First-principles data

Calculations on Eu-doped tetragonal (P42/nmc) Hf0.5Zr0.5O2 with Eu on 12.5% of cation sites and compensating vacancies on 3.12% of O sites (stress-free, Hf14Zr14Eu4O62 SQS supercell, one configuration) with r2SCAN+rVV10 (remark: the tetragonal cell is distorted, and is tetragonal only on average; nearer to cubic than to tetragonal) yield an effective coordination number of Eu of 7.5, a mean bond length of Eu of 2.358 Å, an effective coordination number of Hf of 6.7, a mean bond length of Hf of 2.132 Å, an effective coordination number of Zr of 6.9 and a mean bond length of Zr of 2.167 Å.